According to PBE, tetragonal TiWRh<sub>2</sub> (space group P4/mmm) has a formation energy per atom of -0.4 eV/atom.
At the PBEsol level, cubic trimagnesium diphosphide (space group Pn-3m) shows a formation energy per atom of -0.5 eV/atom. In the lab, Mg3P2 (cubic, Ia-3) shows a formation enthalpy of -466 kJ/mol.
According to PBEsol, cubic strontium zinc tungstate (space group Fm-3m) has a formation energy per atom of -2.5 eV/atom.
According to PET-OMat-S (machine-learned potential), an atomically thin sheet of monoclinic HfTiS<sub>2</sub>Se<sub>2</sub> (space group Pm) (1L) (remark: doubtful: it includes the strain energy of another functional's geometry) has a formation energy per atom of -1.3 eV/atom.
At the LDA level, an atomically thin sheet of rhombohedral GeSb<sub>2</sub>Se<sub>4</sub> (space group R3m) (1L) (remark: doubtful: it includes the strain energy of another functional's geometry) shows a formation energy per atom of -0.2 eV/atom.
At the PET-OMAD-S (machine-learned potential) level, an atomically thin sheet of orthorhombic MoReS<sub>4</sub> (space group Pmma) (1L) (remark: doubtful: it includes the strain energy of another functional's geometry) shows a formation energy per atom of -0.7 eV/atom.
At the LAK level, monoclinic Pb<sub>2</sub>Cd<sub>3</sub>HgSe<sub>2</sub>Te<sub>4</sub> (space group Cm) (remark: doubtful: it includes the strain energy of another functional's geometry) shows a formation energy per atom of -0.5 eV/atom.
At the WC level, monoclinic W<sub>3</sub>MoS<sub>7</sub>Te (space group Cm) (remark: doubtful: it includes the strain energy of another functional's geometry) shows a formation energy per atom of -0.8 eV/atom.
At the rSCAN level, rhombohedral Cu<sub>3</sub>TaSe<sub>3</sub>S (space group R3m) (remark: doubtful: it includes the strain energy of another functional's geometry) shows a formation energy per atom of -0.6 eV/atom.
According to LDA, trigonal CdSnSb<sub>2</sub> (space group P3m1) (remark: doubtful: it includes the strain energy of another functional's geometry) has a formation energy per atom of 0.1 eV/atom.
At the PET-OMAD-S (machine-learned potential) level, GaAl5P6 (space group Pmm2) shows a formation energy per atom of -0.5 eV/atom.
According to PET-OMat-S (machine-learned potential), rock-salt MgS (space group Fm-3m) has a formation energy per atom of -1.4 eV/atom. In the lab, it shows a formation enthalpy of -346 kJ/mol (298.15 K).
At the rev-vdW-DF2 level, SrAl4 (space group I4/mmm) (remark: doubtful: it includes the strain energy of another functional's geometry) shows a formation energy per atom of -0.3 eV/atom.
At the PET-OMAD-S (machine-learned potential) level, GeSb2S2Te2 (space group R3m) (remark: doubtful: it includes the strain energy of another functional's geometry) shows a formation energy per atom of -0.1 eV/atom.
At the PBE+D3(BJ) level, rhombohedral WSTe (space group R3m) shows a formation energy per atom of -0.4 eV/atom.
According to PET-OMat-S (machine-learned potential), B5N3As2 (space group R3m) has a formation energy per atom of -0.1 eV/atom.
According to r2SCAN, sulvanite-type Cu3TaS4 (space group P-43m) has a formation energy per atom of -0.7 eV/atom.
At the LDA level, CoNi2Si6 (space group Immm) (remark: doubtful: it includes the strain energy of another functional's geometry) shows a formation energy per atom of -0.5 eV/atom.
According to PBE, monoclinic Hf<sub>3</sub>Zr<sub>2</sub>N<sub>5</sub> (space group C2/m) has a formation energy per atom of -1.7 eV/atom.
At the r2SCAN level, monoclinic Sn<sub>3</sub>Ge<sub>3</sub>SeS<sub>2</sub>Te<sub>3</sub> (space group Cm) shows a formation energy per atom of -0.2 eV/atom.
At the SevenNet-l3i5 (machine-learned potential) level, orthorhombic SnGeSi<sub>6</sub>O<sub>16</sub> (space group Fmmm) shows a formation energy per atom of -2.3 eV/atom.
According to PET-OMAD-S (machine-learned potential), orthorhombic Mg<sub>2</sub>LuB<sub>6</sub> (space group Cmmm) has a formation energy per atom of -0.3 eV/atom.
At the r2SCAN level, tetragonal In<sub>3</sub>SbP<sub>2</sub> (space group I-4m2) shows a formation energy per atom of -0.3 eV/atom.
At the PET-OMAD-S+D3(BJ) (machine-learned potential) level, monoclinic WMo<sub>2</sub>S<sub>3</sub>Se<sub>3</sub> (space group Cm) shows a formation energy per atom of -0.9 eV/atom.
According to PBEsol, YLuSi2O7 (space group C2) (remark: doubtful: it includes the strain energy of another functional's geometry) has a formation energy per atom of -3.2 eV/atom.
According to r2SCAN, hexagonal ThHg<sub>2</sub> (space group P6<sub>3</sub>/mmc) has a formation energy per atom of -0.4 eV/atom.
At the SevenNet-0 (machine-learned potential) level, trigonal Cd<sub>8</sub>Se<sub>3</sub>STe<sub>4</sub> (space group P3m1) shows a formation energy per atom of -0.5 eV/atom.
According to PET-MAD-S 1.6 (machine-learned potential), W3MoSi8 (space group Immm) has a formation energy per atom of -0.3 eV/atom.
According to PBE, rhombohedral LiCo<sub>3</sub>Fe<sub>3</sub>SiGe<sub>3</sub> (space group R3m) has a formation energy per atom of -0.2 eV/atom.
At the r2SCAN+D3(BJ) level, an atomically thin sheet of monoclinic Ga<sub>2</sub>TeSe (space group Cm) (1L) shows a formation energy per atom of -0.5 eV/atom.
According to PET-MAD-S 1.6+D3(BJ) (machine-learned potential), an atomically thin sheet of orthorhombic Ti<sub>2</sub>N<sub>2</sub>ClBr (space group Pmm2) (1L) has a formation energy per atom of -1.8 eV/atom.
At the LDA level, cubic LaY<sub>3</sub>Se<sub>4</sub> (space group Pm-3m) shows a formation energy per atom of -1.9 eV/atom.